First-principles data

formula; symmetry; case; functional; remark; work function Φ [eV]
MnFeGe(010) surface; Pmmn, No. 59; 9.4-Å-thick slab; DFT-LDA; -; 4.8
L12 TaRh3(111) surface; -; 4.4-Å-thick slab; optB88-vdW; -; 5.2
MnNi5; -; (10-10)-oriented film, t_film ≈ 7 Å, surface ∥ parent {11-20}_hex; MS-B86bl; -; 3.9
HfRhAs(10-10) surface; P-62m, No. 189; 17.2-Å-thick slab; hybrid DFT (HSE06); -; 3.7
Zr3Ta2C5; -; (100)-oriented film, roughly 14 Å in thickness, a {211} face of the cubic parent, outermost tantalum substituted with chromium; HISS; -; 5.0
Zr4PtZn(100) surface; C2/m, No. 12; 21.7-Å-thick slab; DFT (r2SCAN); -; 4.2
PtPdZn4; C2/m; (100) surface, 12.2 Å film; hybrid DFT (HSE06); doubtful; 3.8
NiCu(10-10) surface; P63/mmc, No. 194; 4.3-Å-thick slab; DFT (r2SCAN); -; 4.9